Calculated properties

Formula & Symmetry & Case & Theory & Result \\
\hline
Th$_5$Pb$_4$ & P6$_3$/mcm & - & r²SCAN & formation energy from the elements -0.5 eV/atom \\
BiPd$_2$Te$_2$ & P6$_3$/mmc & - & r²SCAN & G 17 GPa; elastic modulus 46 GPa \\
β-NiUO$_4$ & - & - & r2SCAN+U & relative volume change on filling with lithium 3.4 %; average Li intercalation voltage 2.56 V; decomposition energy after filling with lithium (negative if stable) 51 meV per atom; moles of Li atoms taken up per mole of host formula units 1; average binding energy per Li atom in the voids 2.56 eV \\
Hf2PdSb3 & P-4m2 & - & r²SCAN & magnetic moment 0.0 Bohr magnetons per atom \\
Nb$_3$VS$_6$ & P6$_3$22 & - & r2SCAN+rVV10 & formation energy from the elements -1.4 eV/atom \\
tetragonal potassium azide & - & - & HSE & calculated direct band gap 5.53 eV \\
Sr$_2$GeN$_2$ & P4$_2$/mbc & spin polarisation off & r²SCAN & formation energy from the elements -0.8 eV/atom \\
HfNbC & Pmn2$_1$ & - & r²SCAN & formation energy from the elements -0.6 eV/atom \\
V$_2$B$_3$ & Cmcm & - & r2SCAN+rVV10 & G 257 GPa; elastic modulus 598 GPa \\
Co3Pd4 & I4/mmm & - & r²SCAN & max. atomic moment 2.26 μ_B; magnetisation μ$_{0M}$ 0.91 T; absolute value of the spin polarization at E$_F$ 72 %; energy by which FM order is favored over the best competing order 12 meV per magnetic atom \\
Mg$_4$Te$_3$S(010) surface & Pmm2 & - & r2SCAN+rVV10 & specific surface energy 0.5 J/m^2 \\
LaAuSb$_2$(101) surface & P4/nmm & - & r2SCAN+rVV10 & specific surface energy 0.9 J/m^2 \\
SrPt$_2$As$_2$(101) surface & P2$_1$/c & - & r²SCAN & electron work function 4.0 eV \\
HfTi2 & P6/mmm & - & revTPSS & cell volume per atom 18 Å³ per atom \\
Sr$_4$In$_2$N(001) surface & I4$_1$/amd & - & r²SCAN & specific surface energy 0.7 J/m^2 \\
CsCu$_4$S$_3$ & P4/mmm & - & r²SCAN & density ρ 5.31 g/cm3; energy above the convex hull of competing phases 14 meV per atom; atomisation energy per atom 3.67 eV/atom; DOS at E$_F$ 0.49 per eV per atom \\